orthorhombic ordered Mg0.5Cd0.5S in Pna2_1 by r2SCAN+rVV10 → volume 23.7 Å³/atom
Li3BaHoO4 in Pnma by DFT (r2SCAN) → volume 12.2 Å³/atom